PBEsol on HSE06 geometries run on Si, Co_i–C_Si pair, charge 0, spin 1/2, about C2v symmetry, nucleus: Si with 4 Si at 2.35 to 2.46 Å and 1 Co at 2.66 Å, 2.66 Å from the atom with the most spin, mean of 4 alike (remark: rough, as it's sensitive to the k-mesh; the isotropic part lacks core polarization) finished: Si-29 contact hyperfine constant = -9.58 MHz, A_dip(²⁹Si) (A∥ = A_iso + 2A_dip) = 1.67 MHz
r²SCAN on HSE06 geometries run on 4H-SiC [P63mc], Ga on Si's site, 4H polytype, charge 0, spin 1/2, on the hexagonal site of Si, about C1 symmetry, nucleus: Si with 4 C at 1.87 to 1.91 Å, 1.87 Å from the atom with the most spin (remark: rough, as it's sensitive to the k-mesh; the isotropic part lacks core polarization) finished: Si-29 contact hyperfine constant = 14.9 MHz, A_dip(²⁹Si) (A∥ = A_iso + 2A_dip) = -1.68 MHz
PBEsol on HSE06 geometries run on beta-Si3N4, point defect Ta_i, charge +2, spin 3/2, about S6 symmetry, nucleus: Si with 4 N at 1.72 to 1.79 Å, 3.47 Å from the atom with the most spin, mean of 6 alike (remark: the isotropic part lacks core polarization) finished: Si-29 contact hyperfine constant = -9.53 MHz, A_dip(²⁹Si) (A∥ = A_iso + 2A_dip) = -0.48 MHz